{"compound": "In₅GaN₆", "space_group": "P3m1", "system": "neutral gallium self-interstitial, 36-site supercell, all Δμ = 0 relative to the elemental phases", "method": "MACE-MPA-0 (machine-learned potential)", "defect formation energy [eV]": 2.60}
{"compound": "VMo3N4", "space_group": "P63/mmc", "method": "MACE-MPA-0 (machine-learned potential)", "shear modulus (VRH average) [GPa]": 172.8, "VRH Young's modulus [GPa]": 449.9, "elastic modulus C11 [GPa]": 574.6, "elastic modulus C12 [GPa]": 250.6, "elastic modulus C13 [GPa]": 264.3, "elastic modulus C33 [GPa]": 711.8}
{"compound": "AuInSn", "system": "thin (110)-oriented layer, thickness ~9 Å, Bi replacing the outermost In atoms", "method": "PW91", "electronic DOS in a window of about ±0.2 eV centered on the Fermi energy [states/eV per atom]": 0.539}
{"compound": "MgSnN2", "space_group": "R3m", "method": "PET-OMAD-S (machine-learned potential)", "volume [Å³ per atom]": 14.1}